Simulation summary

| Crystal | Symmetry | Case | Functional | Remark | Result |
|---|---|---|---|---|---|
| aqueous complex formation ([Zn(H2O)6]^2+ + C2H4NO2^- = [Zn(C2H4NO2)(H2O)4]^+ + 2 H2O) | - | ligand, in any protonation state: glycinate | ωB97M-V/SMD//B3LYP-D4 with 12 explicit outer waters | this method missed its lab check; the method's mean absolute error on like measurements is 1.8 log units | common logarithm of the equilibrium binding constant at 25 °C 7.5; Δ_rG⦵(25 °C) -42.7 kJ mol⁻¹ |
| bond scission of adsorbed SiH3Br that gives SiH2Br* and H* on molybdenum (110) | - | - | optB88-vdW//rev-vdW-DF2 | the same calculation in rev-vdW-DF2 missed its lab check; it probably has a faster way to split; no saddle was found on the path | energy barrier of the proposed pathway from the adsorbed reactant 0.00 eV; apparent barrier along the proposed path, referenced to the gas-phase reactant -2.37 eV |
| Ga-doped layered hexagonal Al0.67Sc0.33N (8.33% of cation sites, layers held flat) | - | on a wurtzite-phase (0001) template at +2% epitaxial strain, single quasirandom Al28Sc16Ga4N48 supercell | PBEsol | the same calculation in HSE06 missed its lab check | calculated bandgap energy (counting any defect levels) 1.47 eV |
| a free-standing (0001) film of 10 cation layers cut from wurtzite (P63mc) GaN | - | 2×2 cell, with 3 × (F⁻ added on the positive face and H⁺ added on the negative face) per 35 Å² cell | r2SCAN+rVV10 | not checked against measurements | percent change in the distance between cation planes 7 and 8 with respect to the bulk (counting from the positively polarized surface) -0.1 %; percent change in the distance between cation planes 8 and 9 with respect to the bulk (counting from the positively polarized surface) -0.1 %; percent change in the distance between cation planes 9 and 10 with respect to the bulk (counting from the positively polarized surface) 0.1 % |
| isolated Al⁰–Tc⁰ atom pair | - | lowest-energy spin-unrestricted solution found | scalar-relativistic CCSD(T) | unlike r2SCAN's | net number of unpaired spins at a separation of 0.25 Å 0.00; net number of unpaired spins at a separation of 0.3 Å 0.00; net number of unpaired spins at a separation of 0.35 Å 0.00; net number of unpaired spins at a separation of 1.2 Å 0.00; net number of unpaired spins at a separation of 1.6 Å 2 |
| hafnia (HfO2) | Pca2_1, orthorhombic | N incorporated on the O sublattice, site 4a, local environment Hf: 3, O: 1, mean bond length at the site 2.21 Å | G0W0@r2SCAN + r2SCAN relaxation energies | the host's gap may be too narrow; not converged with the cell's size; not checked against measurements | E(+4/+3) - E_VBM 0.54 eV; E(+3/+2) - E_VBM 1.64 eV; E(+2/0) - E_VBM 1.77 eV; E(0/−1) - E_VBM 2.40 eV |
| the gas-phase dissociation SiHBr3⁻ → SiBr3 + H⁻ | - | - | ωB97M-V//ωB97X-D3(BJ) | not checked against measurements | dissociation energy D_0 3.90 eV |
| TaCl5 adsorption on Si(100)-2×1 with a single H on each atom of every dimer | - | molecular adsorbate, areal density 0.85 nm⁻² | r2SCAN+rVV10 | - | q_ads (Bader, net) -0.13 e; change in vacuum level on adsorption 0.36 eV |